Simulation summary

VASP (PBEsol) gives the hafnium-decorated Σ5(310) boundary of gold an E_GB of 0.285 J/m², a work per unit area to separate the interface into two free surfaces of 2.08 J/m², an E_seg of the least bound solute of -0.421 eV and an excess free volume per unit boundary area of 1.12 Å.

VASP (PBEsol) predicts that Fe Σ5(210) GB + P + Y has an E_GB of -0.855 J/m², a solute segregation energy of -1.46 eV per solute and an excess free volume per unit boundary area of 1.97 Å.

Our DFT code (PBE) gives the zirconium-decorated Σ5(310) boundary of gold an E_GB of 0.147 J/m², a work per unit area to separate the interface into two free surfaces of 1.56 J/m², an E_seg of the least bound solute of -0.444 eV and an excess free volume per unit boundary area of 1.17 Å.

VASP (PBEsol) predicts that a Σ3(112) boundary of Fe containing two B solutes has an E_GB of -1.16 J/m², a solute segregation energy of -1.02 eV per solute and an excess free volume per unit boundary area of 0.594 Å.

Our DFT code (PBE) gives Ni Σ5(310) with B an E_GB of 0.122 J/m², a solute segregation energy of -1.41 eV per solute, an embrittling potency ΔE_emb of -0.682 eV per solute and an E_seg of the least bound solute of -1.41 eV.

Our DFT code (PBE) gives the silicon-decorated Σ5(310) boundary of palladium an E_GB of -0.089 J/m², an embrittling potency ΔE_emb of -0.707 eV per solute, an E_seg of the least bound solute of -1.51 eV and an excess free volume per unit boundary area of 0.725 Å.

Our DFT code (PBE) gives Ag Σ5(310) GB + O + Sc an E_GB of -1.73 J/m², a work per unit area to separate the interface into two free surfaces of 1.05 J/m² and an excess free volume per unit boundary area of 1.55 Å.

Our DFT code (PBE) gives Ag Σ5(310) GB + 2C an E_GB of -1.91 J/m², a work per unit area to separate the interface into two free surfaces of 1.01 J/m² and an excess free volume per unit boundary area of 1.01 Å.

spin-polarised PBE predicts that Fe Σ5(210) with B and Zr has an E_GB of -1.95 J/m², a solute segregation energy of -2.02 eV per solute, an E_seg of the least bound solute of -1.31 eV and an excess free volume per unit boundary area of 1.27 Å.

VASP (PBEsol) predicts that Ti Σ7(21-30) with B and Be has an E_GB of -0.105 J/m², a work per unit area to separate the interface into two free surfaces of 3.90 J/m² and a solute segregation energy of -0.717 eV per solute.

VASP (PBEsol) gives Rh Σ5(310) GB + 2B an E_GB of -0.288 J/m², a work per unit area to separate the interface into two free surfaces of 5.11 J/m² and an excess free volume per unit boundary area of 0.695 Å.

VASP (PBEsol) gives W Σ5(310) GB + 2B an E_GB of -2.42 J/m², a work per unit area to separate the interface into two free surfaces of 6.89 J/m² and an excess free volume per unit boundary area of 0.463 Å.

Our DFT code (PBE) gives Ni Σ5(310) GB + B + Nb an E_GB of -0.636 J/m², a solute segregation energy of -1.17 eV per solute and an embrittling potency ΔE_emb of -0.554 eV per solute.

Our DFT code (PBE) gives Au Σ5(310) GB + Hf + O an E_GB of -1.72 J/m², a work per unit area to separate the interface into two free surfaces of 1.24 J/m² and an excess free volume per unit boundary area of 1.51 Å.

Our DFT code (PBE) predicts that the boron-decorated Σ5(310) boundary of iridium has an E_GB of 0.456 J/m², a solute segregation energy of -1.62 eV per solute, an embrittling potency ΔE_emb of 0.255 eV per solute and an E_seg of the least bound solute of -1.62 eV.

Our DFT code (PBE) predicts that Ti Σ7(21-30) with B and Ni has an E_GB of -0.142 J/m², a solute segregation energy of -0.872 eV per solute and an excess free volume per unit boundary area of 0.375 Å.